First-principles data

* face-centered cubic gold: PBEsol electronic density of states near the Fermi level (within about 0.2 eV) 0.283 states/eV per atom, mean magnitude of the group velocity on the Fermi surface 13.38 10⁵ m/s
* cubic cesium lead bromide [Pm$\bar{3}$m], under biaxial strain of +1.5% in the (001) plane, other dimensions fixed: PBEsol effective mass of electrons 0.19 mₑ
* Ag$_{2}$Mg$_{3}$S$_{4}$ [P$\bar{4}$3m]: PBE+D3(BJ) enthalpy of formation -0.9 eV per atom
* Hf$_{5}$Nb$_{3}$ [Pm], under 15 GPa pressure: LDA cell parameter a 5.252 angstrom, unit-cell edge length b 2.801 angstrom, c-axis length 9.619 angstrom, theoretical density 13.74 g/cm^3, ⟨d$_{NN}$⟩ 2.718 angstrom, shortest Hf nearest-neighbour distance 2.686 angstrom
* C$_{4}$HfTa$_{2}$W [R3m]: LDA enthalpy of formation -0.6 eV per atom
* fluorite-type nickel disilicide, ε$_{biax}$ = +1% in the (111) plane: WC electronic density of states near the Fermi level (within about 0.2 eV) 0.310 states/eV per atom, mean magnitude of the group velocity on the Fermi surface 6.735 10⁵ m/s
* GeN$_{8}$PbSi$_{4}$ [Pm]: PBE effective mass of electrons 0.51 mₑ
* AgAs$_{4}$Cu$_{3}$S$_{4}$ [Pm]: PET-OMat-S (machine-learned potential) volume 21 Å³ per atom
* O$_{2}$Sc$_{2}$Se [I4/mmm], under 6 GPa pressure: GW (G0W0@PBE) theoretical band gap 2.7 eV
* As$_{2}$In$_{4}$NP [Pm], uniaxially strained by +2.4% along [010]: PBE cell parameter a 6.725 angstrom, unit-cell edge length b 4.215 angstrom, c-axis length 7.108 angstrom, theoretical density 5.391 g/cm^3, ⟨d$_{NN}$⟩ 2.423 angstrom, shortest In nearest-neighbour distance 2.206 angstrom
* NbO$_{8}$Si$_{2}$Y [I$\bar{4}$]: PBEsol theoretical band gap 2.8 eV
* HfSn3S8 [Cmmm], at 1.5 GPa: r2SCAN cell parameter a 9.285 angstrom, unit-cell edge length b 12.81 angstrom, c-axis length 4.527 angstrom, theoretical density 4.878 g/cm^3, ⟨d$_{NN}$⟩ 2.535 angstrom, mean distance d$_{avg}$ of the 4 nearest atoms from the S site 2.737 angstrom